Within r2SCAN meta-GGA, a P dopant on a Ga site in gallium(III) nitride (charge state +2) is found to have a N Bader charge averaged over 4 atoms located 1.7 Å from the center of the defect of -1.83 e and a Ga Bader charge averaged over 11 atoms located 3.2 Å from the center of the defect of 1.62 e.

Within detailed balance with unit sticking on rev-vdW-DF2, Al(C2H5)2Cl on the Al-terminated (100) surface of RuAl (remark: this method missed its lab check on binding energies) is found to have a log10(k_des/s⁻¹) at 200 °C of -1.3, a log10(k_des/s⁻¹) at 300 °C of 2.2 and a log10(k_des/s⁻¹) at 400 °C of 4.6.